Compound; System; Functional; Remark; Result
cleavage by aqueous HF of the Si-O bond of the SiF2-O unit in cyclic SiF2O(SiH2O) (a model cluster for strained SiO2); microsolvated by 3 extra waters, 1 mol/L etchant, associative route; PBE0-D3(BJ)/SMD//B3LYP-D4; "this method missed its lab check; no saddle was found, so a constrained structure stands in for it"; Gibbs energy change at 25 °C on going from the separated reactants to transition state 1 (Si-O formation accompanied by 2 H transfers) 32.4 kJ mol⁻¹
SiOCH model surface of methylated a-SiO2 (2.8 Si-CH3/nm², 1.4 OH/nm²); reaction O-H* + Si(nPr)(OMe)3 → O-Si(nPr)(OMe)2* + MeOH (Si(nPr)(OMe)3 = trimethoxy(propyl)silane), 1.45 nm² surface unit cell; HSE06-D3(BJ)//r2SCAN+rVV10; "r2SCAN+rVV10 missed its lab check on barriers; one patch of a glass that a learned potential made; the saddle covers only part of the step; the slab may have a lower form"; "reaction barrier from the adsorbed state 1.28 eV; apparent activation energy relative to the separated reactants 0.17 eV"
HfO2/GaAs(110) interface; model's 3 O atoms bonded to two Hf in the amorphous HfO2 in a stack; PBEsol on HSE06 geometries; "atoms' shifts narrowly missed their lab check; one small model of the interface"; "mean O 1s chemical shift (initial state) from the average binding energy in the bulk-like region of the amorphous HfO2 -0.54 eV; minimum initial-state O 1s core-level shift relative to the mean line inside the amorphous HfO2 -0.67 eV; maximum initial-state O 1s XPS chemical shift, measured from the mean peak position inside the amorphous HfO2 -0.36 eV"
NiSi2(132) slab; CaF2 type, unreconstructed, vicinal of (111), intact Si-Ni-Si terrace layer, 2nd lowest-energy edge (PBEsol, midpoint μ), min. CN = 5 at Si, ΔN_Si = +1 per period vs. bulk + terraces; RPBE on rescaled PBEsol geometries; not checked against measurements; workfunction 4.65 eV